Computed values

| crystal | symmetry | system | functional | remark | result |
|---|---|---|---|---|---|
| trigonal Cu₅NiRu₂ (112̄0) | P3m1 | film thickness 5.1 Å | PBEsol | - | specific surface energy 2.32 J m-2 |
| LaRh2GaGe | I4mm | - | r²SCAN | - | cell parameter a 4.243 Å; c lattice constant 10.44 Å |
| monoclinic I₂S₂Zr | C2/m | neutral Zr vacancy (V_Zr), 30-atom host supercell | LDA | doubtful: the moment doesn't fit the electron count, so bands are partly filled on this k-mesh | total magnetization of the cell 1.434 μ_B; largest atomic spin magnetic moment 0.403 μ_B |
| orthorhombic Ca₂PdRhSn₄ | Amm2 | neutral Sn-on-Pd antisite defect (Sn_Pd), 32-atom supercell, referenced to the pure elements | MS-PBEl | doubtful: it includes the strain energy of another functional's geometry | ΔE_f 2.25 eV |
| GaRhSe₃ | - | free-standing 2D crystal | r²SCAN | - | cell parameter a 3.761 Å; unit-cell edge length b 6.348 Å; height difference Δz between the highest and lowest atoms 6.883 Å |
| L12 NbRu₃ | - | - | HSEsol | - | D(E) averaged from about 0.4 eV below to about 0.4 eV above E_F 0.823 states/eV per atom |
| tetragonal IrLaPSi | P4/nmm | Co-on-Ir substitution (Co_Ir), 1 in every 8 substituted | r²SCAN | - | cell parameter a 4.135 Å; c lattice constant 9.301 Å; average distance from the dopant site to its 4 nearest neighbors 2.324 Å; ΔV_atom/V_atom -0.722 % |
| orthorhombic CaLa₂Zn (001) | Immm | film thickness 6.1 Å | r²SCAN | - | work function φ 2.68 eV |